First-principles data

GGA-PBEsol gives a Ru-on-Rh substitution (RuRh) (site 2 of 3) in As3MgRh4Sr2 in C222, No. 21 (1-in-12 replacement) a substitution energy of 0.4 eV.
GGA-PBEsol predicts that a Ta-on-Bi substitution (TaBi) in rhombohedral perovskite AlBiO3 (1-in-8 replacement) (remark: doubtful: two programs disagree under PBEsol) has a substitution energy of 0.4 eV.
r2SCAN+SOC gives Se substituting for Te in MoCu3Te4 in P-43m (1 in 16) (remark: doubtful: it includes the strain energy of another functional's geometry) a substitution energy of -0.4 eV.
r2SCAN+SOC predicts that a S-on-Sb substitution (SSb) (site 2 of 4) in CdGa4Sb4Se in Cm, No. 8 (1-in-12 replacement) (remark: doubtful: it includes the strain energy of another functional's geometry) has a substitution energy of 0.2 eV.